Hf-site La complexed with Hf-site Ti (La_Hf–Ti_Hf) in hafnium(IV) silicate (I4₁/amd) (charge +1, spin 1, about C1 symmetry, nucleus: Hf with 8 O at 2.04 to 2.29 Å, 8.56 Å from the atom with the most spin) was studied in PBEsol on HSE06 geometries (remark: the isotropic part lacks core polarization), where its isotropic ¹⁷⁷Hf hyperfine coupling a equals -6.25 MHz and its axial ¹⁷⁷Hf hyperfine coupling b (A∥ = a + 2b) equals -0.21 MHz.
H at an interstitial site in amorphous In-Ti oxide (In:Ti = 5:1 at. ratio) (independent structural model 1 with 155 atoms) was studied in r2SCAN meta-GGA (remark: a learned potential made the glass; not checked against measurements), where its mean energy over all O sites, relative to the most stable form found (charge +1) equals 0.96 eV and its standard deviation of the energy over all O sites (charge +1) equals 0.41 eV.